With PBE+D3, we obtain for the (11-20) facet of ordered Cd0.5Hg0.5S0.5Te0.5 (#160) (slab thickness = 8.7 Å) an ionization potential of 5.33 eV. With DFT-PBE, we obtain for the (010) facet of Cd2HgS2Se (#8) (slab thickness = 6.2 Å) an ionization potential of 5.67 eV. With DFT-PBEsol, we obtain for the (001) surface of ZnS (P42/mnm) (15.2 Å film) an ionization potential of 6.03 eV. In experiments on ZnS (phase not stated), the ionisation energy is 7.5 eV (photothreshold). With HSE06@PBE, we obtain for a sheet of Ge2NCl (#31) (2-layer slab) an ionization potential of 5.72 eV. Calculations on the (100) facet of ordered Ge0.5Si0.5O2 (#31) (slab thickness = 8.4 Å) with PBE+D3(BJ) yield an ionization potential of 6.93 eV. Calculations on a (001) film of ZrGeO4 (about 11 Å thick, with S for the outermost O) with DFT-PBEsol yield an ionization potential of 6.04 eV. Calculations on the (11-20) facet of KScO2 (#166) (slab thickness = 9.6 Å) with DFT (LDA) yield an ionization potential of 4.11 eV. With RPBE, we obtain for the (11-20) facet of CuInTe2 (#156) (slab thickness = 8.8 Å) an ionization potential of 4.45 eV.